Simulation summary

amorphous In-Ga-Zn oxide (In:Ga:Zn = 3:1:2), O atom (bonded to 1 In, 1 Ga and 1 Zn; 2.87 Å from the defect) at an O vacancy holding one H (charge +1; as H on metal; the missing O was bonded to 1 In and 3 Zn; nearest metals Zn at 2.0 Å, In at 2.1 Å, Zn at 2.4 Å, Zn at 2.5 Å and Zn at 3.4 Å) by r2SCAN (remark: not checked against measurements; a learned potential made the glass; without the cell's charged background, about 0.2 eV higher per unit of positive charge; with the core hole its sign may differ) => O 1s BE shift (initial state only) vs. mean O BE of the defect-free film 0.15 eV, initial-state chemical shift of the O 1s XPS binding energy from the same atom's defect-free value 0.23 eV
layered La-doped Pca2₁ ZrO2, La on 6.25% of cation sites filling adjacent cation planes ⊥ b in turn, with compensating vacancies on 1.56% of O sites, zero external stress, Zr30La2O63 periodic cell, one domain, index 1 for the long axis and 3 for the polar axis, pointing along P relative to fluorite by HSE06 (remark: not checked against measurements) => 33 component of the piezoelectric stress tensor e -1.44 C m⁻², 31 component of the piezoelectric stress tensor e -2.22 C m⁻², 32 component of the piezoelectric stress tensor e -1.68 C m⁻², 15 component of the piezoelectric stress tensor e -0.49 C m⁻², 24 component of the piezoelectric stress tensor e 0.57 C m⁻²
bixbyite In2O3 in Ia-3, F on O's site, in its lowest form at each charge by r2SCAN (remark: not checked against measurements) => relaxation volume for q = +1, EF at the VBM 2.2 Å^3, relaxation volume at charge +1, Fermi level at the bottom of the conduction band 7.6 Å^3, lowest (most negative or least positive) strain derivative of the formation energy among defect orientations, (001) biaxial tension, charge state +1, Fermi level at the valence band maximum -28 meV/%, upper bound over defect orientations of the formation energy change per unit tensile biaxial strain in the (001) plane, charge +1, Fermi level at VBM -17 meV/%, strain derivative of the defect formation energy for uniaxial stress along [110] (tensile strain positive), charge state +1, EF at the VBM, minimum over defect orientations -18 meV/%, formation energy change per unit tensile strain under [110] uniaxial stress, highest value over orientations, q = +1, EF at the valence band maximum 2 meV/%
a free-standing (100) film of 6 cation layers cut from non-polar orthorhombic (Pbcn) ZrO2, indexed on a 5.0 × 5.6 × 5.2 Å cell, at +1.5% biaxial strain, bare by PBEsol on r2SCAN+rVV10 geometries (remark: not checked against measurements) => energy of the bulk counterpart under the same strain above the strain-free bulk P21/c phase 162.1 meV per cation
gas-phase EI fragmentation pathway InF3(C2H4) + e⁻ → [InF3]⁺ + C2H4 + 2e⁻ by r2SCAN-D4//ωB97X-D3(BJ) (remark: not checked against measurements) => thermochemical threshold at 0 K 13.37 eV
reaction MoCp(CO)2(NO)(g) + 11/3 O3(g) → Mo(s) + 7 CO2(g) + 5/2 H2(g) + 1/2 N2(g) by RPBE//rev-vdW-DF2 (remark: this method missed its lab check, putting depositions too far uphill) => reaction energy (electronic) -28.95 eV, Gibbs free energy of reaction at 200 °C and 1 bar partial pressure of each gas -32.33 eV, Gibbs free energy of reaction at 300 °C and 1 bar partial pressure of each gas -32.98 eV, Gibbs free energy of reaction at 400 °C and 1 bar partial pressure of each gas -33.62 eV
gas-phase dissociation i-C3F7CN⁻ (much stretched) → i-C3F7⁻ + CN, parent molecule: heptafluoroisobutyronitrile by ωB97M-V//ωB97X-D3(BJ) (remark: not checked against measurements) => energy of dissociation at 0 K 3.57 eV
bare buckled-dimer Si(100)-p(2×2) surface, band of the antisymmetric C-H stretch of CH3 bonded to C (mixed with the antisymmetric C-H stretch of CH3 bonded to N; 8 modes per cell) at the reacting site after the step Hf(NEtMe)4 → Hf(NEtMe)3* + NEtMe*, A_cell = 1.2 nm² by PBEsol (remark: not checked against measurements; the product may have lower forms) => infrared intensity per cell for polarization perpendicular to the surface 21 km/mol
the reaction Cu(hfac)(vtms)* → Cu(hfac)* + vtms* on Al-terminated θ-CuAl2(001) precovered with 15.9 Al per nm², 1.83 nm² cell, hfac: hexafluoroacetylacetonate, vtms: vinyltrimethylsilane, SiC5H12 by RPBE//rev-vdW-DF2 (remark: the surface itself rearranges; only an estimate, as no saddle converged; further bonds break past the saddle) => apparent activation energy relative to the gas-phase reactant -0.35 eV
CH2 adsorbed on fluorinated α-Al2O3(0001), with 15.3 bridging F per nm², coverage 0.73 per nm², intact by r2SCAN+rVV10 (remark: not checked against measurements; at best metastable, as a reacted form is lower in r2SCAN+rVV10; a bond of the surface opens) => energy of adsorption, negative when adsorption is favorable -0.13 eV
gas-phase dissociative ionization e⁻ + Al(tBu)Cl2 → Al(tBu)Cl + Cl⁺ + 2 e⁻ by PBE0-D3(BJ)//ωB97X-D3(BJ) (remark: not checked against measurements) => thermochemical threshold at 0 K 17.89 eV
O-vacancy defect near the interface of an amorphous HfO2 film on amorphous InGaZn4O7, 6.6 Å into the amorphous InGaZn4O7 from interface 2, total charge +1, reaction: H in the O vacancy → the vacancy + H on a nearby anion by HSE06 (remark: one path at one site in one model; an end point may not be fully relaxed; the path dips below its start; the products have a lower arrangement; not checked against measurements) => energy change of the reaction (products minus reactants) 0.22 eV
gaseous CrO2(OH), name: hydroxodioxochromium by binary-encounter-Bethe (BEB) theory on Hartree-Fock orbitals with an ωB97M-V threshold (remark: not checked against measurements; its ionization threshold is unsure; Hartree-Fock's electronic state may differ from DFT's) => electron-impact TICS at 100 eV 6.82 Å², electron-impact TICS at 200 eV 6.18 Å², electron-impact TICS at 500 eV 4.06 Å², electron-impact TICS at 1000 eV 2.58 Å²
pseudomorphic Os film on Au(111) by r2SCAN+rVV10 => in-plane biaxial strain relative to the film's own bulk hcp (0001) (positive = tensile) 6.2 %
ordered Hf0.5Zr0.5O2 in Pc, substitutional Co impurity at the Hf site (Co_Hf), total spin moment of 3 μB in the -2 charge state and 2 μB in the -3 charge state by DD-r2SCAN (remark: from an extrapolated curve; such values missed their lab check) => Franck–Condon shift dFC in charge state -3, from the geometry of charge state -2 1.00 eV, Huang–Rhys factor S for relaxation in charge state -3 from the geometry of charge state -2 41
gaseous MeCH=NH, name: ethanimine by ωB97X-D3(BJ) => E_ZPE 1.881 eV, lowest harmonic vibrational wavenumber 186 cm⁻¹, highest normal-mode frequency (harmonic) 3494 cm⁻¹
amorphous HfO2 surface with an OH density of 6.7 nm⁻², (cyclopentadienyl)tris(dimethylamido)hafnium adsorbed on a full inhibitor layer of isopropanol (bound by iPrOH + OH* → C3H7O* + H2O; 5.0 per nm²), less one molecule per cell,, slab cell with a surface area of 1.19 nm² by optB88-vdW//r2SCAN+rVV10 (remark: not checked against measurements; one patch of a glass that a learned potential made) => energy change on adsorption of the intact molecule (negative if bound) -0.95 eV
single gas-phase pair of neutral Zr and Cs atoms, zero of energy at infinitely separated atoms, lowest electronic state obtained by scalar-relativistic Hartree-Fock (remark: not checked against measurements) => energy relative to the separated atoms at R = 1.4 Å 68.77 eV, energy relative to the separated atoms at R = 1.5 Å 48.82 eV, energy relative to the separated atoms at R = 1.6 Å 34.90 eV, energy relative to the separated atoms at R = 1.8 Å 18.00 eV, energy relative to the separated atoms at R = 2 Å 9.361 eV, energy relative to the separated atoms at R = 2.2 Å 4.942 eV
reaction Ru(C6H6)(chd)* → Ru(cyclo[CCHCHCHCHCH])(chd)* + H* on Ru(0001) precovered with 7.5 O per nm², 1.59 nm² cell, chd: 1,3-cyclohexadiene by harmonic transition-state theory on RPBE//rev-vdW-DF2 (remark: the barrier may be too high, as the path starts above the reactants' lowest state; may be too fast, as any rise to the separated fragments isn't counted; the reactant is unbound in this method, so this means little) => log10(kf/s⁻¹) at 200 °C 5.7, log10(kf/s⁻¹) at 300 °C 7.0, log10(kf/s⁻¹) at 400 °C 8.0
gaseous TiCl3(NH2), name: amidotrichlorotitanium by binary-encounter-Bethe (BEB) theory on Hartree-Fock orbitals with an ωB97M-V threshold (remark: not checked against measurements; Hartree-Fock's electronic state may differ from DFT's) => electron-impact TICS at 12 eV 0.161 Å², electron-impact TICS at 15 eV 1.39 Å², electron-impact TICS at 20 eV 4.90 Å², electron-impact TICS at 30 eV 9.58 Å², electron-impact TICS at 50 eV 13.4 Å², electron-impact TICS at 70 eV 14.3 Å²
otherwise H-covered Si(001)-2×1, reaction H2O(g) → OH* + H* (dissociative adsorption) at the two atoms of one dimer (bare Ge and bare Ge), 2.36 nm² cell by transition-state theory on rev-vdW-DF2//r2SCAN+rVV10 (remark: r2SCAN+rVV10 missed its lab check on barriers) => log10 r (r in s⁻¹ per free site), from the gas phase at 1 Torr and 400 °C 1.2, log10 r (r in s⁻¹ per free site), from the gas phase at 1 Torr and 600 °C 1.5, log10 r (r in s⁻¹ per free site), from the gas phase at 1 Torr and 800 °C 1.7, log10 r (r in s⁻¹ per free site), from the gas phase at 1 Torr and 1000 °C 1.9, log10 of the surface reaction rate constant in s⁻¹, starting from the adsorbed state, at 400 °C 7.7, log10 of the surface reaction rate constant in s⁻¹, starting from the adsorbed state, at 600 °C 8.6
amorphous 2:3:1 indium-gallium-zinc oxide, In atom (bonded to 6 O at 2.12 to 2.22 Å), quenched, defect-free, sample ID 2 by r2SCAN (remark: such values missed their lab check, which had only other elements; a learned potential made the glass) => quadrupole coupling constant C_Q of ¹¹⁵In 120 MHz, ηQ 0.20
gas-phase reaction SiH3OCH(CH3)2 → CH3CHCH2 + SiH3OH by PBE0-D3(BJ) (remark: not checked against measurements) => molar reaction enthalpy at 298 K 70.0 kJ/mol, entropy change on reaction at a temperature of 298 K and a pressure of 1 bar 164 J/(mol K)
SiH3I(a) → SiH2I(a) + H(a) step on the C49-TiSi2(021) slab terminated by Si (bulk cell with a < c < b) by rev-vdW-DF2 (remark: it probably has a faster way to split; further bonds break past the saddle) => dTS(Si-H), breaking bond 1.62 angstrom, ν‡ (magnitude of the imaginary frequency, fixed slab) 5 cm⁻¹, q_ads(TS), net Bader charge -0.25 e, ZPE(TS) − ZPE(reactant state) -0.02 eV
bare Pt(111), reaction Ru(tmm)(CO)3 → Ru(tmm)(CO)2* + CO* (Ru(tmm)(CO)3 = tricarbonyl(trimethylenemethane)ruthenium) at a full inhibitor layer of trimethoxy(propyl)silane (bound by Si(nPr)(OMe)3 → SiC6H15O3* + ½ H2; 1.8 per nm²), 1.67 nm² cell by r2SCAN+rVV10 (remark: not checked against measurements; the inhibitors move aside, over an unknown barrier) => ΔE_rxn (separated reactants → adsorbed products) -0.97 eV
InGaZnO4 in P2/m, Hf on In's site next to a vacancy of In, with its cations ordered, in its lowest form at each charge by HSEsol (remark: the supercell may bias an open shell's anisotropy; not checked against measurements) => algebraically smallest eigenvalue of Pij, the elastic dipole tensor, in the -1 charge state with EF at the valence-band edge (positive if the crystal expands) -2.2 eV, second-largest principal value of the elastic dipole tensor Pij at q = -1 with the Fermi level at the valence band edge (positive sign for expansion) 0.4 eV, largest principal elastic dipole component, q = -1, Fermi level referenced to and set at the VBM (positive sign for lattice dilation) 2.8 eV
copper (100) surface, bare before adsorption, with 15.8 × 10¹⁴ O atoms/cm² adsorbed, removal of one surface atom as CuO(g), A = 1.01 nm² per surface cell by RPBE//r2SCAN+rVV10 (remark: not checked against measurements; a rebuilt layer, which a real surface needn't reach; an upper bound; its electronic state is in doubt; r2SCAN+rVV10's magnetism here may be an artefact) => E_removal (easiest site found, any ligands from the surface) 3.21 eV
TiO2/HfO2 superlattice (rutile phase, (001) stacking), P-421m phase, 2/2 cation-layer periodicity, no external stress by LDA (remark: not checked against measurements; functionals give different space groups) => calculated band-gap energy 2.4 eV
Co in place of Zn at the 180° domain wall on (21-30) in wurtzite ZnO, an IDB* with a kink every 2½ cells, whose step moves those kinks, charge 0, one defect per 89 Å² of wall by PBEsol on r2SCAN+rVV10 geometries (remark: not checked against measurements; one structure has almost no gap) => defect–wall interaction energy, with attraction counted as positive 0.023 eV, absolute value of the defect energy difference between the two domains 0.000 eV
gas-phase silylation Ir(acac)(cod) + SiH4 → Ir(SiH3)(cod) + Hacac, Hacac: acetylacetone (enol), acac: acetylacetonate, cod: 1,5-cyclooctadiene by ωB97M-V//ωB97X-D3(BJ) (remark: not checked against measurements) => enthalpy of the singlet transition state for step 2 of 2 relative to the separated reactants at 298 K 77.7 kJ/mol
the gas-phase dissociation tBuCHO → (CH3)3CCO + H, parent molecule: 2,2-dimethylpropanal by ωB97M-V//ωB97X-D3(BJ) (remark: not checked against measurements) => bond dissociation energy at 0 K 3.76 eV
amorphous 2:2:1 indium-gallium-zinc oxide, In atom (bonded to 5 O; 2.60 Å from the defect) at interstitial H (charge +1; as a hydroxyl; nearest metals In at 2.4 Å, In at 2.6 Å, Ga at 2.7 Å, In at 3.1 Å and In at 3.3 Å) by r2SCAN (remark: such values missed their lab check, which had only other elements; a learned potential made the glass; includes a lasting rearrangement of the glass) => quadrupole coupling constant C_Q of ¹¹⁵In 225 MHz, ηQ 0.56